compound & space group & system & method & result \\
\hline
Cd2YSbO6 & R3, #146 & lattice parameters set to Cd2YBiO6 values & r2SCAN & static k value 17.2 \\
InAl2N3 & Imm2, #44 & (010) plane strained biaxially by +1%, remaining dimensions unchanged & vdW-DF-cx & computed band gap 1.65 eV \\